Simulation summary

compound	symmetry	case	theory	remark	result
β-AuTi3	Pm-3n	-	PBEsol	-	density of states within about 0.2 eV of the Fermi level 0.951 states/eV per atom
WTiSi2C4	P3m1	-	SG4	doubtful: the average over energy may be far from the value at the Fermi level itself, and can even change the other way	density of states within about 0.2 eV of the Fermi level 0.291 states/eV per atom
AgRhSr2	P4/mmm	-	PBEsol+SOC	doubtful	density of states within about 0.2 eV of the Fermi level 0.281 states/eV per atom
Ni3LaSi	P4mm	-	vdW-DF3-opt1	-	density of states within about 0.2 eV of the Fermi level 0.775 states/eV per atom
NiLaSr2	P4mm	using the Ca2LaNi cell parameters	TM	-	density of states within about 0.2 eV of the Fermi level 0.901 states/eV per atom; mean Fermi velocity 2.503 10⁵ m/s
AgPt2Sc	I4/mmm	-	vdW-DF-cx	-	density of states within about 0.2 eV of the Fermi level 0.347 states/eV per atom; mean Fermi velocity 6.230 10⁵ m/s
NbNi2Cu	P4/mmm	-	HSE06	-	density of states within about 0.2 eV of the Fermi level 0.629 states/eV per atom; mean Fermi velocity 4.119 10⁵ m/s; shear modulus (Hill average) 46.33 GPa; Young's modulus (Hill average) 128.3 GPa; elastic constant C11 295.0 GPa; elastic constant C12 87.42 GPa
MgMn2Au3	P4/mmm	-	HISS	not the ground state	density of states within about 0.2 eV of the Fermi level 0.274 states/eV per atom; spin polarisation near the Fermi level -17.49 %; largest spin moment on one atom 4.593 μB
TlCu4Mg	F-43m	-	LDA	-	density of states within about 0.2 eV of the Fermi level 0.442 states/eV per atom
MoTiSi2	Pmm2	-	WC	-	density of states within about 0.2 eV of the Fermi level 0.464 states/eV per atom; mean Fermi velocity 5.228 10⁵ m/s
4H hexagonal metallic silver	-	under biaxial strain of -1% in the (0001) plane	optB88-vdW	-	density of states within about 0.2 eV of the Fermi level 0.272 states/eV per atom; mean Fermi velocity 14.00 10⁵ m/s; mean in-plane stress, positive in tension -2.131 GPa
Au3BiTe4	C2/m	-	TM	-	density of states within about 0.2 eV of the Fermi level 0.326 states/eV per atom
CoMo	P4/mmm	using the MoIr cell parameters	HSE12s	-	density of states within about 0.2 eV of the Fermi level 0.481 states/eV per atom; spin polarisation near the Fermi level 11.77 %; largest spin moment on one atom 2.111 μB
MnTa4	I4/m	-	vdW-DF-cx	-	density of states within about 0.2 eV of the Fermi level 0.835 states/eV per atom
RuMnP4	P2/m	-	r²SCAN+rVV10	-	density of states within about 0.2 eV of the Fermi level 0.269 states/eV per atom; spin polarisation near the Fermi level -98.09 %; largest spin moment on one atom 1.219 μB
Ga2In2NSb3	P3m1	using the In2Al2NSb3 cell parameters	r2SCAN	-	density of states within about 0.2 eV of the Fermi level 0.144 states/eV per atom
SnHgCu2Se2Te2	Fmm2	+1% [010] uniaxial strain, lateral dimensions fixed	v2-sregTM	-	density of states within about 0.2 eV of the Fermi level 0.097 states/eV per atom
Mo2TiNb	Imm2	using the NbWMo2 cell parameters	BEEF-vdW	-	density of states within about 0.2 eV of the Fermi level 0.951 states/eV per atom; mean Fermi velocity 3.975 10⁵ m/s
TaVN2	Pmma	-	HSE12+SOC	-	density of states within about 0.2 eV of the Fermi level 0.144 states/eV per atom
InAg6	C2/m	using the Ag6Al cell parameters	SG4	-	density of states within about 0.2 eV of the Fermi level 0.273 states/eV per atom
Pt3Au5	P4/mmm	-	vdW-DF3-opt2	-	density of states within about 0.2 eV of the Fermi level 0.513 states/eV per atom
PtAl5	P-3m1	on the lattice of NiAl5	r2SCAN	-	density of states within about 0.2 eV of the Fermi level 0.339 states/eV per atom
AlHg3La	I4mm	under biaxial strain of -0.5% in the (001) plane	r²SCAN+SOC	-	density of states within about 0.2 eV of the Fermi level 0.405 states/eV per atom; energy relative to the unstrained cell 0.376 meV/atom; mean in-plane stress, positive in tension -0.470 GPa
Au3Pt	C2/m	-	r²SCAN+SOC	-	density of states within about 0.2 eV of the Fermi level 0.402 states/eV per atom; mean Fermi velocity 7.308 10⁵ m/s